alpha-Al2O3 [R-3c], iron in an interstitial position (Fe_i), charge 0, spin 1, about S6 symmetry, nucleus: Al with 6 O at 1.84 to 1.98 Å, 3.68 Å from the atom with the most spin, mean of 6 alike by r2SCAN on HSE06 geometries -> quadrupole coupling eQVzz/h of ²⁷Al -3.23 MHz, net spin on the atom (in its Voronoi cell) 0.002 electrons
CH2CHCCH(a) → CH2CHCC(a) + H(a) on the Mo(110) facet by harmonic transition-state theory on optB88-vdW//rev-vdW-DF2 (remark: the same calculation in rev-vdW-DF2 missed its lab check on barriers) -> log10 of the forward rate constant in s⁻¹ (200 °C) 2.2, log10 of the forward rate constant in s⁻¹ (300 °C) 4.2, log10 of the forward rate constant in s⁻¹ (400 °C) 5.6, log10 of the backward rate constant in s⁻¹ (300 °C, per site at unit coverages) 3.2, log10 of the reaction probability per collision from the gas (300 °C) 0.0
CH4 adsorbed on β-Si3N4(0001) with 6.0 OH and 6.0 NH per nm², coverage 0.67 per nm², intact by r2SCAN+rVV10 (remark: the surface is metastable, as it has a lower form) -> shortest nonbonded distance from adsorbate H to surface H 2.29 Å, largest change in C-H bond length on adsorption 0.002 Å
the reaction HF* → F* + H* on Ru(0001) precovered with 9.8 F per nm², 1.02 nm² cell by harmonic transition-state theory on optB88-vdW//rev-vdW-DF2 (remark: the same calculation in rev-vdW-DF2 missed its lab check on clean surfaces' barriers; the barrier may be too high, as the path starts above the reactants' lowest state; the layer rearranges into a higher form than its reference, and a lower one may exist) -> log10 of the backward rate constant in s⁻¹ (300 °C, per site at unit coverages) 3.3, log10 of the reaction probability per collision from the gas (300 °C, if the layer doesn't block it) -9.2
amorphous InGaZnO4, O atom (bonded to 2 In and 2 Ga; 2.50 Å from the defect) at interstitial H (charge +1; as a hydroxyl; nearest metals Zn at 2.2 Å, Ga at 2.4 Å, In at 2.7 Å, Ga at 2.8 Å and In at 2.9 Å) by DFT-r2SCAN (remark: not checked against measurements; a learned potential made the glass; without the cell's charged background, about 0.2 eV higher per unit of positive charge; with the core hole its sign may differ) -> initial-state O 1s binding-energy shift (relative to its element's mean in the defect-free film) -0.02 eV, initial-state O 1s binding-energy shift (relative to the same atom without the defect) 0.07 eV
amorphous SiO2 with 4.1×10¹⁴ OH/cm², reaction O-H* + SiH2I2 → O-SiH2I* + HI (first ligand exchange), 1.45 nm² cell by transition-state theory on r2SCAN+rVV10 (remark: this method missed its lab check on barriers; one patch of a glass that a learned potential made) -> log10 of the rate of crossing the barrier in s⁻¹ (from the gas at 1 Torr, per free site, 100 °C) -3.3, log10 of the rate of crossing the barrier in s⁻¹ (from the gas at 1 Torr, per free site, 200 °C) -2.7, log10 of the rate of crossing the barrier in s⁻¹ (from the gas at 1 Torr, per free site, 300 °C) -2.3, log10 of the rate of crossing the barrier in s⁻¹ (from the gas at 1 Torr, per free site, 400 °C) -1.9, log10 of the rate constant of crossing the barrier in s⁻¹ (from the adsorbed state, 100 °C) 0.2, log10 of the rate constant of crossing the barrier in s⁻¹ (from the adsorbed state, 200 °C) 2.6
Cl_i in a-In-Ga-Zn-O (In:Ga:Zn = 1:2:1), mean over sites, Fermi level at the conduction band minimum, against ½Cl2 by HISS (remark: a learned potential made the glass; not checked against measurements) -> formation energy (charge -1) -1.43 eV
[CdF2(OH)(H2O)]- (solvent: water), distorted tetrahedral, singlet by ωB97M-V/SMD//B3LYP-D4 with no outer waters -> Wiberg bond order from Cd to F 0.16, Wiberg bond order from Cd to hydroxide 0.27, Wiberg bond order from Cd to water 0.08
orthorhombic HfO2 [Pca2_1], hydrogen in an interstitial position (H_i), in the lowest form on its migration path by DFT-PBEsol (remark: a rival form or path lies close; not checked against measurements) -> relaxation volume (charge +1, Fermi level at the valence band top) 1.4 Å³, relaxation volume (charge +1, Fermi level at the conduction band bottom) 3.2 Å³
diamond cubic Si, nitrogen-arsenic pair (N_i–As_Si), charge +1, spin 1/2, about C1 symmetry, nucleus: Si with 4 Si at 2.37 to 2.46 Å, 3.3 Å from the atom with the most spin by DD-PBE0 on HSE06 geometries (remark: this charge is never the stable one) -> net spin on the atom (in its Voronoi cell) 0.058 electrons
4H-SiC [P63mc], interstitial C, in its lowest form at each charge by DFT-r2SCAN (remark: the spin is unsure; not checked against measurements) -> transition level above valence band (+1/0) 1.08 eV, pressure coefficient of the transition level's height above the valence band (+1/0) 8 meV/GPa, pressure coefficient of the transition level's depth below the conduction band (+1/0) -6 meV/GPa
S/NiAl(110) with 8.7 S atoms nm⁻² adsorbed on the originally clean surface, 0.92 nm² cell by r2SCAN+rVV10 (remark: a rebuilt layer, which a real surface needn't reach; from a provisional projection) -> mean ICOHP of the intact back bonds to Al before the modification (surface Ni bonded to 2 S of the added atoms) -1.55 eV, mean ICOHP of the intact back bonds to Al after the modification (surface Ni bonded to 2 S of the added atoms) -1.28 eV